r²SCAN+rVV10 predicts that a surface Al atom (bonded to 6 Ru and 3 Al, and to N of the adsorbate; level with the adsorbate-free surface's top heavy atom) beside adsorbed atomic N on clean RuAl(110) surface (coverage 1.00 per nm²) has a d_min(Al–Ru) of 2.50 Å, a longest Al-Ru bond distance of 2.69 Å, a d_min(Al–Al) of 2.88 Å, a longest Al–Al bond length of 3.00 Å and a bond length between surface Al and adsorbate N of 2.02 Å.